At the r2SCAN level, LaMgGa4 (P6/mmm) shows a formation energy of -0.50 eV per atom.
At the r2SCAN+D3(BJ) level, triclinic Hg3GeO4 (P1) (+0.75% equibiaxial strain in (100)) (remark: doubtful) shows a hole mass (harmonic mean over directions) of 1.147 m_e.